With PBE+D3(BJ), we obtain for a sheet of MoNbS₃Se (Cm) (thickness 1 layer) a ⟨dNN⟩ of 2.440 angstrom, a thickness t measured between outermost atomic centres of 3.279 angstrom, a lattice constant a of 3.276 angstrom and a b-axis length of 5.674 angstrom.
Calculations on the (112̄0) surface of lithium niobate-type ZnGeO₃ (film 7.6 angstroms in thickness) with PBE yield a ⟨dNN⟩ of 1.843 angstrom, a distance between the top and bottom atomic planes of the slab of 7.312 angstrom and a closest atom–atom distance of 1.739 angstrom.
Calculations on the (010) surface of M-type LuTaO4 (C2/c) (5.4 Å film) with PBE yield a ⟨dNN⟩ of 1.908 angstrom, a distance between the top and bottom atomic planes of the slab of 4.640 angstrom and a closest atom–atom distance of 1.864 angstrom.
Calculations on a sheet of CdCl2-type CoCl₂ (R3̄m) (2 ML) with rVV10 yield a ⟨dNN⟩ of 2.455 angstrom, a thickness t measured between outermost atomic centres of 8.399 angstrom and an average layer spacing d_avg of 5.710 angstrom.
With PBEsol, we obtain for the (100) surface of ZrHf₄C₅ (C2/m) (film 14.1 angstroms in thickness) a ⟨dNN⟩ of 2.217 angstrom, a distance between the top and bottom atomic planes of the slab of 12.83 angstrom and a closest atom–atom distance of 2.117 angstrom.
Calculations on the (100) surface of PtPd (P4/nmm) (film 8.2 angstroms in thickness) with LDA yield a ⟨dNN⟩ of 2.655 angstrom, a distance between the top and bottom atomic planes of the slab of 6.678 angstrom and a closest atom–atom distance of 2.621 angstrom.
With PBE, we obtain for the (100) surface of WTaGe₂Si₂ (C2/m) (film 4.1 angstroms in thickness) a ⟨dNN⟩ of 2.568 angstrom, a distance between the top and bottom atomic planes of the slab of 3.107 angstrom and a closest atom–atom distance of 2.531 angstrom.
Calculations on the (100) surface of AlFeF₅ (Immm) (film 5.4 angstroms in thickness) with PBEsol yield a ⟨dNN⟩ of 1.810 angstrom, a distance between the top and bottom atomic planes of the slab of 4.227 angstrom and a closest atom–atom distance of 1.730 angstrom.
Calculations on the (110) surface of L10 PdFe (film 11.5 angstroms in thickness) with PBE yield a ⟨dNN⟩ of 2.627 angstrom, a distance between the top and bottom atomic planes of the slab of 9.649 angstrom and a closest atom–atom distance of 2.567 angstrom.
With PBE, we obtain for the (001) surface of MoW (P2₁/m) (film 5.2 angstroms in thickness) a ⟨dNN⟩ of 2.532 angstrom, a distance between the top and bottom atomic planes of the slab of 3.528 angstrom and a closest atom–atom distance of 2.532 angstrom.
With r2SCAN, we obtain for the (111) surface of L12 CuAu₃ (film 6.9 angstroms in thickness) a ⟨dNN⟩ of 2.771 angstrom, a distance between the top and bottom atomic planes of the slab of 4.710 angstrom and a closest atom–atom distance of 2.726 angstrom.
Calculations on the (010) surface of NiCoGeSi (Pmc2₁) (film 5.8 angstroms in thickness) with PBEsol yield a ⟨dNN⟩ of 2.230 angstrom, a distance between the top and bottom atomic planes of the slab of 4.583 angstrom and a closest atom–atom distance of 2.188 angstrom.
With PBEsol, we obtain for the (112̄0) surface of GeSi₃C₃Sn (P3m1) (film 8.4 angstroms in thickness) a ⟨dNN⟩ of 1.949 angstrom, a distance between the top and bottom atomic planes of the slab of 8.139 angstrom and a closest atom–atom distance of 1.760 angstrom.
Calculations on the (0001) surface of dhcp Co (P6₃/mmc) (film 10.1 angstroms in thickness) with PBE yield a ⟨dNN⟩ of 2.447 angstrom, a distance between the top and bottom atomic planes of the slab of 8.014 angstrom and a closest atom–atom distance of 2.435 angstrom.
With PBEsol, we obtain for the (110) surface of HgK₂O₂ (I4/mmm) (film 8.3 angstroms in thickness) a ⟨dNN⟩ of 2.230 angstrom, a distance between the top and bottom atomic planes of the slab of 5.483 angstrom and a closest atom–atom distance of 1.981 angstrom.
Calculations on the (010) surface of PtIrSi₂ (Pmc2₁) (film 6.0 angstroms in thickness) with PBEsol yield a ⟨dNN⟩ of 2.318 angstrom, a distance between the top and bottom atomic planes of the slab of 5.978 angstrom and a closest atom–atom distance of 2.296 angstrom.